Simulation summary

At the DFT-PBEsol level, interstitial Ag in beta-Si3N4 (P63/m) (in the lowest form on its migration path) (remark: the supercell may bias an open shell's anisotropy; not checked against measurements) shows a lowest principal value of the elastic dipole (positive if it expands the crystal) (charge 0) of 4.2 eV, a middle principal value of the elastic dipole (positive if it expands the crystal) (charge 0) of 7.9 eV and a highest principal value of the elastic dipole (positive if it expands the crystal) (charge 0) of 7.9 eV. According to DFT-HSE06, N on C's site next to O on C's site in 4H-SiC (P63mc) (in its lowest form at each charge) (remark: the pair may not be bound; not checked against measurements) has a lowest principal value of the elastic dipole (positive if it expands the crystal) (charge +2, Fermi level at the valence band top) of -13.3 eV, a middle principal value of the elastic dipole (positive if it expands the crystal) (charge +2, Fermi level at the valence band top) of -3.3 eV and a highest principal value of the elastic dipole (positive if it expands the crystal) (charge +2, Fermi level at the valence band top) of 11.9 eV. At the DFT-r2SCAN level, a boron-for-silicon substitution (BSi) in tetragonal moly disilicide (remark: not checked against measurements) shows a lowest principal value of the elastic dipole (positive if it expands the crystal) of -9.2 eV, a middle principal value of the elastic dipole (positive if it expands the crystal) of -9.2 eV and a highest principal value of the elastic dipole (positive if it expands the crystal) of -3.7 eV. According to DFT-HSE06, Mg on Hf's site next to Si on Hf's site in HfO2 (Pca21) (in its lowest form at each charge) (remark: the supercell may bias an open shell's anisotropy; not checked against measurements) has a lowest principal value of the elastic dipole (positive if it expands the crystal) (charge -3, Fermi level at the valence band top) of 3.8 eV, a middle principal value of the elastic dipole (positive if it expands the crystal) (charge -3, Fermi level at the valence band top) of 11.3 eV and a highest principal value of the elastic dipole (positive if it expands the crystal) (charge -3, Fermi level at the valence band top) of 14.9 eV.